1. In3BN4 in R-3m: GGA-PBEsol (remark: without LO-TO splitting) highest Γ-point phonon frequency 662 1/cm
2. NiCuAl2 in P4/mmm: r²SCAN (remark: without LO-TO splitting) highest Γ-point phonon frequency 365 1/cm
3. MoRu2Al in P4/mmm: SevenNet-0 (machine-learned potential) (remark: without LO-TO splitting) highest Γ-point phonon frequency 283 1/cm
4. trigonal Mg3Sb2, +3% isotropic strain within the (0001) plane: GGA-PBEsol (remark: without LO-TO splitting) highest Γ-point phonon frequency 232 1/cm
5. NaTlSe2 in R-3m: MACE-MPA-0+D3(BJ) (machine-learned potential) (remark: without LO-TO splitting) highest Γ-point phonon frequency 167 1/cm
6. WMoCuAl5 in P4/mmm: r²SCAN (remark: without LO-TO splitting) highest Γ-point phonon frequency 400 1/cm
7. TiNb2C3 in P-3m1: r²SCAN (remark: without LO-TO splitting) highest Γ-point phonon frequency 643 1/cm
8. Mo3Ag in Pm-3m: GGA-PBEsol (remark: without LO-TO splitting) highest Γ-point phonon frequency 237 1/cm
9. ZrMoN2 in P-6m2: GGA-PBEsol (remark: without LO-TO splitting) highest Γ-point phonon frequency 542 1/cm
10. WSi2Ru in Fm-3m: GGA-PBE (remark: without LO-TO splitting) highest Γ-point phonon frequency 308 1/cm
11. HfTiN2 in P-6m2, in the HfZrN2 lattice: PET-OMAD-S (machine-learned potential) (remark: without LO-TO splitting) highest Γ-point phonon frequency 584 1/cm
12. NbWSi4 in P4/mmm: r²SCAN (remark: without LO-TO splitting) highest Γ-point phonon frequency 410 1/cm